First-principles data

CaF2 [No. 225], oxygen–vacancy defect pair (O_F–V_F), charge +1, C2v symmetry by HSE06 at r²SCAN's lattice → mean distance from O to 2 Ca neighbours (for the defect's O) 2.294 Å
reaction SiBr2N(CH3)2* → N(CH3)2* + SiBr2* on Mo/Si-terminated tetragonal MoSi2(110) by harmonic transition-state theory on RPBE//rev-vdW-DF2 → log10 of the forward rate constant in s⁻¹ (200 °C) -0.8, log10 of the forward rate constant in s⁻¹ (300 °C) 1.6, log10 of the forward rate constant in s⁻¹ (400 °C) 3.3, log10 of the backward rate constant in s⁻¹ (300 °C, per site at unit coverages) 0.4
MgO, magnesium-site gold, charge +1, spin 1, about Oh symmetry, nucleus: Mg with 6 O at 2.07 to 2.14 Å, 3.02 Å from the atom with the most spin, mean of 12 alike by PBEsol on HSE06 geometries → quadrupole coupling eQVzz/h of ²⁵Mg 1.60 MHz, net spin on the atom (in its Voronoi cell) -0.002 electrons
V_N–H pair near the Si3N4/GaN heterointerface on the polar faces, 1.4 Å into the GaN from interface 1, the Ga face, (0001), of GaN against Si3N4 by HSE06 hybrid DFT (remark: one site in one model; the passivant doesn't stay bonded at the defect; the defect moves or rebonds away from this site; its depth differs with its charge; this method missed its lab check) → isotropic Ga-69 hyperfine coupling of the atom with the most spin (charge state -1) 2821.8 MHz
GaAs [No. 216], ordered Sn-for-Ga substitution (1 per 8 Ga sites), neutral Ga7SnAs8 cell of symmetry F-43m, in tension along [111], other stresses relaxed by r2SCAN meta-GGA → strain energy (at 1% tensile strain) 0.5 meV/atom, strain energy (at 2.5% tensile strain) 3.3 meV/atom, strain energy (at 5% tensile strain) 14.8 meV/atom, strain energy (at 7.5% tensile strain) 34.7 meV/atom, strain energy (at 10% tensile strain) 62.0 meV/atom, strain energy (at 12.5% tensile strain) 95.2 meV/atom
second intermediate in the aqueous cleavage of the Si-H bond of SiH2(CH3)-H (a cluster model of hydrogen-rich SiC or SiCO) by OH⁻, 3 further explicit waters, etchant at 1 mol/L, associative path; at this point: with the bond broken and a new group on the center by ωB97M-V/SMD//B3LYP-D4 → intrinsic atomic orbital charge on the central Si 1.22 e, intrinsic atomic orbital charge on the leaving H -0.53 e, Si-O Wiberg bond order (new bond) 0.79
a shorted capacitor of polar (Pca21) Hf0.5Zr0.5O2 (001) between Ta-ended TaN(111) electrodes, 8 cation planes thick, ordered alloy, rock-salt TaN strained to fit the film, abrupt single-domain model, polarization counted from cubic fluorite, with 1/2 H added for each outermost cation at its top interface by LDA on r²SCAN+rVV10 geometries (remark: not checked against measurements; an electrode reconstructed; such voltages were far off in lab checks, mostly with the wrong sign) → built-in voltage (top electron barrier minus bottom, at zero displacement field) -0.35 V
amorphous In-Ga oxide (In:Ga = 1:2), Ga atom (bonded to 4 O; 1.79 Å from the defect) at an O vacancy (charge +2; the missing O was bonded to 1 In and 2 Ga; nearest metals Ga at 1.8 Å, In at 2.1 Å, Ga at 2.6 Å, Ga at 3.2 Å and In at 3.3 Å) by HSE06 on r²SCAN geometries (remark: such values missed their lab check; a learned potential made the glass; includes a lasting rearrangement of the glass) → quadrupole coupling C_Q of ⁷¹Ga 20.5 MHz
a single Cu adatom at a close-packed step of Ni(100) by transition-state theory on RPBE (remark: the same calculation in r2SCAN+rVV10 missed its lab check on barriers) → rate per path of descending the step by a hop (25 °C) 16 s⁻¹, rate per path of descending the step by a hop (100 °C) 3000 s⁻¹, rate per path of descending the step by a hop (250 °C) 1.2e+06 s⁻¹, rate per path of descending the step by a hop (400 °C) 3.2e+07 s⁻¹
amorphous-phase Al2La, melt-quenched by DFT (PBEsol) (remark: a learned potential made the glass) → density of states at the Fermi level 0.65 states/(eV atom), energy above the Fd-3m crystal 0.234 eV/atom
BH3(ads) → BH2(ads) + H(ads) on Mo(321) at a N(CH3)2 precoverage of 3.6 nm⁻², 1.11 nm² cell by rev-vdW-DF2 (remark: not checked against measurements; the layer rearranges into a higher form than its reference, and a lower one may exist) → reaction energy (each species adsorbed separately) -0.56 eV
GaN, aluminum–magnesium defect pair (Al_Ga–Mg_Ga), charge 0, spin 1/2, about C1 symmetry, nucleus: Ga with 4 N at 1.91 to 1.96 Å, 1.91 Å from the atom with the most spin, the higher in isotropic coupling's size of 2 such by r²SCAN on HSE06 geometries (remark: may not be the lowest state of this charge; not fully relaxed; the cell is far too small for this state; the isotropic part lacks core polarization; in a test radical the isotropic part was over 25% off the all-electron value) → isotropic ⁶⁹Ga hyperfine coupling a -27.0 MHz, axial ⁶⁹Ga hyperfine coupling b (A∥ = a + 2b) 0.70 MHz
a-In–Ga–Zn–O with cation ratio In:Ga:Zn = 2:3:1, Ga atom (bonded to 4 O; to 5 O without the defect; 3.14 Å from the defect) at interstitial H (charge -1; as a hydroxyl; nearest metals In at 2.6 Å, Ga at 2.6 Å, In at 2.7 Å, Ga at 2.8 Å and In at 2.8 Å) by LAK on r²SCAN geometries (remark: such values missed their lab check; a learned potential made the glass; metals trap two of the electrons, and in HSE06 such forms are almost never as stable as charge +1; includes a lasting rearrangement of the glass) → quadrupole coupling C_Q of ⁷¹Ga -15.7 MHz
ZrSiO4 [I41/amd], Pd on Si's site by G₀W₀@r²SCAN + r²SCAN relaxation energies (remark: less sure for a partly filled d or f shell; an unsure finite-size correction; the host's gap may be too narrow; not converged with the cell's size; not checked against measurements) → transition level above valence band (-3/-4) 5.71 eV
silicon vacancy near the interface of HfO2/SiO2 on the (110) surface of Si, 2.8 Å into the Si from interface 1, the upper (110) face of Si against SiO2, at a site bonded to 4 Si by HISS (remark: one site in one model; one charge is only metastable; includes a wider rearrangement of the stack; the same calculation in HSE06 missed its lab check) → transition level above valence band of Si (+1/0) -0.10 eV
low-cristobalite SiO2(101) (single-silanol coverage: 4.9 nm⁻²), band of the torsion of OH bonded to B (mixed with the torsion of OH bonded to Si; the higher in wavenumber of 2 such; one mode per cell) at the reacting site before the step B-O-H* + Hf(NMe2)4 → B-O-Hf(NMe2)3* + HNMe2 (earlier: BCl3 binds at O-H and loses Cl as HCl, then H2O replaces the grafted group's Cl with OH, releasing HCl (twice)), 1.6 nm² cell by r²SCAN+rVV10 → share of the named motion in the band 44 %
theta-Al2O3, N_i diffusion, path: the lowest for long-range travel along one line, charge -3 by DFT (PBEsol) (remark: not checked against measurements) → migration barrier 1.26 eV
beta-PbF2 (111), reaction Pb(CH3)2* → Pb vacancy + Pb(CH3)2(g) at a top Pb atom (originally bonded to 7 F), 1.35 nm² cell by HSE06-D3(BJ)//r²SCAN+rVV10 (remark: not checked against measurements; may include a rearrangement of the surface; the vacancy's form may be peculiar to r2SCAN+rVV10) → desorption energy of the etch product 1.50 eV
HfZrO4 [Pc], La on Zr's site next to N on O's site, polar orthorhombic phase, Hf and Zr in alternate (001) planes, charge +1, spin 1/2, on the O site with 2 Hf and 2 Zr at a mean 2.19 Å, about C1 symmetry, nucleus: Zr with 6 O at 1.97 to 2.25 Å and 1 N at 2.17 Å, 2.17 Å from the atom with the most spin by PBEsol on HSE06 geometries (remark: the isotropic part lacks core polarization) → axial ⁹¹Zr hyperfine coupling b (A∥ = a + 2b) 0.28 MHz
monoclinic HfO2, titanium–hydrogen defect pair (Ti_Hf–H_i), net spin 0 μB at charge -1 and 1 μB at charge -2, in a metastable form at charge -2 by HISS (remark: one charge is never the lowest (negative U); the pair isn't bound at some charges; such values missed their lab check) → relaxation energy (charge -1, from the geometry of charge -2) 1.74 eV, relaxation energy (charge -2, from the geometry of charge -1) 1.42 eV
bare Au(111), ordered monolayer of the alcohol C10H5F17O (R-OH → RO* + ½ H2, R = 1H,1H,2H,2H-perfluorodecyl), 2.29 molecules per nm², 1 per cell by BEEF-vdW on rev-vdW-DF2 geometries (remark: not checked against measurements; without the herringbone reconstruction) → reaction energy per molecule (from the uncoated surface and the gas, negative if favourable) 0.38 eV, work function of the uncoated surface 5.38 eV
CuAu-ordered Ga0.5Al0.5As, aluminum-site palladium, an ordered alloy by HSE06 hybrid DFT → distance from the Pd atom to its nearest neighbour, As (charge +1) 2.40 Å, displacement of the Pd atom from the lattice site (charge +1) 0.21 Å, distance from the Pd atom to its nearest neighbour, As (charge -1) 2.44 Å, displacement of the Pd atom from the lattice site (charge -1) 0.13 Å, distance from the Pd atom to its nearest neighbour, As (charge -2) 2.43 Å, displacement of the Pd atom from the lattice site (charge -2) 0.04 Å
clean (2 × 1) Si(001) surface, band of the scissor of SnH2 bonded to Ge (one mode per cell) at the reacting site after the step SnH4(g) → SnH3* + H* (at neighbouring atoms of two dimers in one row (bare Si and bare Ge)), 2.4 nm² cell by rev-vdW-DF2 (remark: the product may have lower forms) → harmonic wavenumber 652 cm-1
diamond-cubic Ge [Fd-3m], In on Ge's site next to S on Ge's site, in its lowest form at each charge by HSE06 hybrid DFT (remark: a charge isn't stable at this strain) → change in formation energy at a hydrostatic volume change of +1.5% (charge -1, Fermi level at the valence band top) -86 meV, change in formation energy at +2% biaxial strain in the (001) plane in the most favourable orientation (charge -1, Fermi level at the valence band top) -397 meV, change in formation energy at -1% strain under uniaxial stress along [110] in the most favourable orientation (charge -1, Fermi level at the valence band top) -76 meV, change in formation energy at +1% strain under uniaxial stress along [110] in the most favourable orientation (charge -1, Fermi level at the valence band top) -143 meV
bare Cu(110), ordered monolayer of the thiol C6H6S (R-SH → RS* + ½ H2, R = phenyl) by r²SCAN+rVV10 on rev-vdW-DF2 geometries (remark: not checked against measurements; without the metal adatoms that real thiolates bind; a thicker slab binds a little more weakly; a small difference, which magnifies errors) → reaction energy per added molecule (on going from 3.72 to 4.46 per nm², negative if favourable) -0.8 eV
splitting of surface-bound SiH2Cl2 into adsorbed SiH2Cl and one chlorine adatom on the silicon-terminated (111) face of NiSi2 precovered with 15.6 nickel atoms per square nanometer, 1.15 nm² cell by RPBE//rev-vdW-DF2 (remark: an adsorbed state may be short-lived; it may split as it lands) → activation barrier from the adsorbed reactant 0.41 eV
a-In–Ga–Zn–O with cation ratio In:Ga:Zn = 1:4:1, O atom (neighbours Ga at 1.85 Å (which has 4 O), Ga at 1.90 Å (3 O), In at 2.14 Å (6 O); 2.48 Å from the defect) at an O vacancy with one H 2.3 Å away (charge 0; as H on metal; the missing O was bonded to 1 In and 2 Ga; the metals nearest to the vacant site are Ga at 1.7 Å, Ga at 2.0 Å, In at 2.2 Å, Zn at 3.1 Å and Ga at 3.2 Å) by HSE06 on r²SCAN geometries (remark: not checked against measurements; a learned potential made the glass; this form is never the stable one in HSE06) → isotropic ¹⁷O hyperfine coupling -30.1 MHz, principal ¹⁷O hyperfine value (smallest in size) -22.0 MHz, principal ¹⁷O hyperfine value (middle in size) -22.1 MHz, principal ¹⁷O hyperfine value (largest in size) -46.4 MHz
hexagonal La2O3 [P-3m1], Ge on La's site, charge -2, spin 1/2, about C1 symmetry, nucleus: O with 1 Ge at 1.98 Å and 5 La at 2.61 to 2.97 Å, 1.98 Å from the atom with the most spin by PBEsol on HSE06 geometries (remark: this charge is never the stable one) → isotropic ¹⁷O hyperfine coupling a -1.42 MHz, axial ¹⁷O hyperfine coupling b (A∥ = a + 2b) -6.50 MHz, quadrupole coupling eQVzz/h of ¹⁷O -3.04 MHz, net spin on the atom (in its Voronoi cell) 0.056 electrons
gas-phase ligand exchange Pt(CH3)3Cp + AlCl3 → Pt(CH3)3Cl + AlCpCl2 by ωB97M-V//ωB97X-D3(BJ) → Eckart tunneling factor at the highest transition state (100 °C) 1, Eckart tunneling factor at the highest transition state (200 °C) 1, Eckart tunneling factor at the highest transition state (300 °C) 1, Eckart tunneling factor at the highest transition state (400 °C) 1
Hf0.5Zr0.5O2 in the tetragonal P42/nmc phase with 6.25% aluminum and 3.12% tungsten substitution on the cation sublattice, stress-free, one quasi-random Zr15Hf14Al2WO64 cell by HSE06 on r²SCAN+rVV10 geometries (remark: not checked against measurements; the tetragonal cell is distorted, and is tetragonal only on average) → highest filled level relative to the polar Pca21 phase's (aligned at the anions) -0.13 eV, lowest empty level relative to the polar Pca21 phase's (aligned at the anions) 0.30 eV
hexagonal BN, carbon–vacancy defect pair (C_B–V_N), at the measured lattice, charge -1, spin 1/2, about C1 symmetry, nucleus: B with 2 N at 1.44 to 1.54 Å and 1 C at 1.71 Å, 1.71 Å from the atom with the most spin by r²SCAN on HSE06 geometries (remark: this charge is never the stable one) → quadrupole coupling eQVzz/h of ¹¹B 3.39 MHz, net spin on the atom (in its Voronoi cell) 0.033 electrons
gaseous MoFCl, name: chlorofluoromolybdenum by G0W0@ωB97X-D3(BJ)//ωB97X-D3(BJ) (remark: not checked against measurements) → binding energy of occupied level 7 (counted from the highest, with levels of like energy grouped) 12.7 eV, binding energy of occupied level 8 (counted from the highest, with levels of like energy grouped) 13.0 eV, binding energy of occupied level 9 (counted from the highest, with levels of like energy grouped) 14.5 eV, binding energy of occupied level 10 (counted from the highest, with levels of like energy grouped) 15.0 eV, binding energy of occupied level 11 (counted from the highest, with levels of like energy grouped) 15.4 eV, binding energy of occupied level 12 (counted from the highest, with levels of like energy grouped) 24.3 eV